Calculated properties

Ge–Si scission in SiGe by F⁻(aq) with NH$_{4}$⁺(aq) (cluster model: GeH$_{2}$(SiH$_{3}$)-SiH$_{3}$), 1 M pre-complexed etchant, +3 explicit H2O, direct reaction, no adduct formed by ωB97M-V/SMD//B3LYP-D4 (remark: this method missed its lab check) => reactant complex (RC) electronic energy relative to infinitely separated reactants -23.0 kJ mol⁻¹, electronic energy of the first transition state relative to the separated reactants (Ge-F forms, Ge-O forms and Ge-Si breaks) 118.7 kJ/mol, electronic energy of the reaction intermediate (bond broken, new group bound to the centre) relative to the isolated reactants 114.0 kJ mol⁻¹, electronic energy of the hydrogen-transfer transition state (TS2) referenced to the infinitely separated reactants 125.1 kJ mol⁻¹, ΔE$_{elec}$ of the product complex vs. separated reactants 1.3 kJ mol⁻¹
pristine Ru(0001), band of the C-C stretch of CH bonded to two C and Ru (mixed with the bend of CH bonded to two C and Ru; the highest in wavenumber of 4 such; 2 modes per cell) at the reacting site after the step aniline → NHPh* + H* (aniline dissociates at a bond to H), 1.0 nm² per periodic cell by r²SCAN+rVV10 (remark: such values missed their lab check in r2SCAN+rVV10; the product may have lower forms) => minimum harmonic wavenumber among the band's modes 1436 cm⁻¹, ν̃_harm of the band's highest-wavenumber component 1464 cm⁻¹
rhombohedral Sb$_{2}$Te$_{3}$, Ge-for-Te substitution, 6c Wyckoff site, 3 Sb neighbors, mean distance 3.00 Å by r²SCAN+rVV10 => nearest-neighbour distance d$_{NN}$ of Ge (neighbour: Sb), charge -2 2.77 Å, off-centre displacement of the Ge atom at charge -2 0.26 Å
vacancy-compensated Ba-doped Pca2₁ ZrO$_{2}$, Ba on 3.12% of cation sites and vacancies on 1.56% of O sites, (001) layer under equibiaxial strain of +3%, one Zr$_{31}$BaO$_{63}$ special quasi-random cell, domain-wall-free switching with interchange of spacer and polar sublayers by LDA (remark: not checked against measurements) => energy difference between the reversed and initial states at fixed dopant positions 16.6 meV per formula unit, P$_{s}$ along c (ΔP/2) 41.3 μC cm⁻²
amorphous gallium zinc oxide with an atomic Ga:Zn ratio of 5:1, O atom (neighbours Zn at 1.94 Å (which has 4 O), Ga at 1.96 Å (5 O), Ga at 2.06 Å (4 O), Zn at 2.16 Å (4 O); 3.0 Å from the defect) at an O vacancy holding two H (charge +1; as one H on metal and a hydroxyl; the missing O was bonded to 3 Ga; nearest metals Ga at 1.8 Å, Ga at 1.9 Å, Ga at 2.3 Å, Zn at 2.8 Å and Ga at 3.0 Å) by LAK on r²SCAN geometries (remark: a learned potential made the glass; this form is never the stable one in HSE06) => s-orbital spin population in the atom's PAW sphere 0.009 electrons, p-electron spin moment of the atom within its PAW sphere 0.068 electrons
tetragonal rutile SnO$_{2}$, vacancy on O's site, charge state 0, defect concentration 1×10²⁰ cm⁻³, orientational average by PBEsol (partly with r²SCAN force constants) + T-matrix and Boltzmann transport (remark: the same calculation in r2SCAN missed its lab check; a lower structure may have been missed; this charge state may not be the stable one) => 200 K lattice thermal conductivity 30.3 W/(m K), 400 K lattice thermal conductivity 17.5 W/(m K), 600 K lattice thermal conductivity 12.3 W/(m K)
Ce-doped polar orthorhombic Hf$_{0.5}$Zr$_{0.5}$O$_{2}$ (Pca2₁) with Ce on 6.25% of cation sites, (111) film, +3% biaxial strain, one Hf$_{15}$Zr$_{15}$Ce$_{2}$O$_{64}$ SQS by LDA (remark: not checked against measurements) => a-axis length 5.277 Å, lattice constant b 5.093 Å, lattice constant c 5.092 Å
aqueous-phase Si–O bond scission in the SiO$_{2}$ model cluster Si(OH)$_{2}$F-OSi(OH)$_{3}$ by H2O with the assistance of F⁻, 1 M etchant, 3 more waters treated explicitly, associative channel by ωB97M-V/C-PCM//B3LYP-D4 (remark: this method missed its lab check) => relative Gibbs energy of the pre-reactive complex (25 °C, separated reactants as zero) -17.6 kJ mol⁻¹, Gibbs free energy at 25 °C of adduct intermediate Int1 referenced to the infinitely separated reactants 13.7 kJ mol⁻¹, relative Gibbs energy of TS2 (hydrogen transfer, 25 °C, separated reactants as zero) 30.8 kJ mol⁻¹, Gibbs free energy of the second intermediate (adduct) relative to the separated reactants at 25 °C 20.5 kJ mol⁻¹, ΔG(TS3, Si–O cleavage + H transfer) vs. separated reactants at 25 °C 35.3 kJ mol⁻¹, Gibbs free energy of the product complex relative to the separated reactants at 25 °C -0.3 kJ mol⁻¹
gaseous OsOCl3, name: trichlorooxoosmium by ωB97M-V//ωB97X-D3(BJ) => energy change of the cation on relaxation from the neutral geometry -0.29 eV, energy of the optimised anion relative to the vertically formed anion -0.33 eV
(101) surface of α-cristobalite SiO$_{2}$ with a single-silanol density of 4.9 nm⁻², N atom (in C8H23HfN4; bonded to H, N and Hf; accepting an H bond from O) of the adsorbed product of the step O-Hf(NEtMe)3* + Me2NNH2 → O-Hf(NEtMe)2(NHNMe2)* + HNEtMe (earlier: Hf(NEtMe)4 binds at O-H and loses NEtMe as HNEtMe), surface coverage 0.61 nm⁻² by PBEsol ΔSCF on r²SCAN+rVV10 geometries (remark: its lab check passed, but had no case like this; the product may have lower forms) => N 1s core-level binding energy (CLBE, from the surface's pre-adsorption vacuum level, aligned to one measured peak) 403.77 eV
Sc–F bond cleavage on electron attachment to gas-phase ScF giving F⁻ and neutral Sc by CCSD(T)//ωB97X-D3(BJ) (remark: not checked against measurements) => 0 K thermochemical limit for the reaction 2.93 eV
reaction Si(CH3)2(N(C(CH3)(NCH3))(CH3))* → Si(CH3)(N(C(CH3)(NCH3))(CH3))* + CH3* on Ir(111) by r²SCAN+rVV10//rev-vdW-DF2 (remark: not checked against measurements) => ΔE$_{r}$ (each adsorbed species calculated separately) -0.52 eV
monoclinic HfO$_{2}$, H-Zr pair (H$_{\mathrm{i}}$–Zr$_{\mathrm{Hf}}$), charge -1, atom: Zr with 1 H at 1.98 Å and 7 O at 2.07 to 2.35 Å, part of the defect by r²SCAN ΔSCF (remark: such values missed their lab check, which had only other elements) => initial-state term of ΔE$_{B}$(Zr 3d) (reference: Zr on the Hf site, defect charge 0) -0.44 eV
gaseous Ti(SH)2⁺, doublet, cation of: bis(sulfanyl)titanium by ωB97X-D3(BJ) => Hirshfeld partial charge on titanium 0.86 e, charge per SH group (Hirshfeld) 0.08 e, Hirshfeld N$_{α}$ − N$_{β}$ for the Ti atom 1.06, Hirshfeld spin population on each sulfanyl ligand -0.03
+2 charged peroxide defect (self-trapped holes) in amorphous indium gallium zinc oxide (In:Ga:Zn = 10:1:1), in the few-Å vicinity of a VBM O atom, initially threefold coordinated by In (2.04, 2.06, 2.11 Å) by HSE06 (remark: a learned potential made the glass; not checked against measurements, and a related check on crystals missed; a single hole may be bound too weakly; one site in one model) => effective correlation energy U -0.91 eV
gas-phase reaction La(NEt2)3 + NH3 → La(NH2)(NEt2)2 + HNEt2 by transition-state theory on PBE0-D3(BJ) (remark: not checked against measurements; the saddle lies below the separated products; the reactants first form a complex; the barrier from the reactants' complex may be much higher; at the collision or kT/h limit) => log10 k$_{eff}$ (s⁻¹) per molecule at 100 Pa co-reactant pressure and 200 °C 7.0
perovskite CaTiO$_{3}$ with 2 substitutional La_Ca and 1 V_Ca in 8 formula units, lowest arrangement found, stress-free, space group Pmm2, pseudocubic axes a ≤ b ≤ c, single domain at 0 K and fixed strain by LDA (remark: the same calculation in r2SCAN+rVV10 missed its lab check; the perovskite cell's tilts and polarity may come from its cation order; the cell is polar, so this may be a frozen ferroelectric's response; r2SCAN+rVV10 overestimates undoped CaTiO3's permittivity) => mean static relative permittivity 91.8, static relative permittivity along the a axis 139, b-axis static dielectric constant 87.1, static permittivity ε$_{c}$ 49.4
HCOOH(ads) → HCOO(ads) + H(ads) on Mo(110) at a CH$_{2}$CHCH$_{2}$ precoverage of 2.7 nm⁻², slab cell with a surface area of 1.12 nm² by harmonic transition-state theory on optB88-vdW//rev-vdW-DF2 (remark: the same calculation in rev-vdW-DF2 missed its lab check on clean surfaces' barriers; the barrier may be too high, as the path starts above the reactants' lowest state) => log10(k$_{f}$/s⁻¹) at 200 °C 9.1, log10(k$_{f}$/s⁻¹) at 300 °C 10.0, log10(k$_{f}$/s⁻¹) at 400 °C 10.6, 300 °C reverse rate constant per site at unit coverages, log10(k/s⁻¹) -3.2
gas-phase dissociative electron attachment e⁻ + GeH2Me2 → GeH2Me⁻ + CH3 by r²SCAN-D4//ωB97X-D3(BJ) (remark: not checked against measurements) => 0 K thermochemical limit for the reaction 1.76 eV
otherwise H-covered Si(001)-2×1, with its top two layers of Ge, reaction Cl* + H* → HCl(g) (recombinative desorption) with one atom from each of two neighbouring top atoms that aren't dimerised (GeH-Cl and GeH-H), in-plane supercell area 2.36 nm² by HSE06-D3(BJ)//r²SCAN+rVV10 (remark: not checked against measurements) => reaction energy to the separated products 0.52 eV
bulk InP (F-43m) in which 3.12% of the indium sites are occupied by cadmium (impurity density 6.1×10²⁰ cm⁻³), periodic dopant array, charge state q = 0, cell fixed to the undoped r2SCAN+rVV10 lattice, no SOC by LAK on r²SCAN geometries (remark: not checked against measurements) => dopant scattering strength for holes 0.23 eV from the band edge at scattering vector 0.53 Å⁻¹, as rms matrix element times cell volume 58 eV Å³
TiN(001)/a-ZrO$_{2}$/TiN(001) MIM structure with 5.2 added oxygen atoms per nm², O atom (bonded to 1 Ti at 1.77 Å and 1 Zr at 2.01 Å with an angle of 137°; 2.0 Å into the amorphous ZrO2 from the electrode's outer plane) in a stack by r²SCAN ΔSCF (remark: atoms' shifts narrowly missed their lab check; one small model of the interface; the oxide's binding energies are probably too high) => binding energy of the oxygen 1s core level from the Fermi energy, calibrated using one experimental line 529.69 eV
gas-phase reaction Ga(OEt)3 + NH3 → Ga(NH2)(OEt)2 + EtOH by r²SCAN-D4//PBE0-D3(BJ) (remark: not checked against measurements; the saddle lies below the separated products; the reactants first form a complex; the barrier from the reactants' complex may be much higher) => single-step enthalpy of the transition state relative to separated reactants at 298 K -32.9 kJ mol⁻¹
the gas-phase protolysis In(CH3)3 + HI → In(CH3)2I + CH4 by ωB97M-V//ωB97X-D3(BJ) => quantum tunnelling correction factor at 100 °C from the Eckart model for the highest transition state 1.3, quantum tunnelling correction factor at 200 °C from the Eckart model for the highest transition state 1.2, quantum tunnelling correction factor at 300 °C from the Eckart model for the highest transition state 1.1, quantum tunnelling correction factor at 400 °C from the Eckart model for the highest transition state 1.1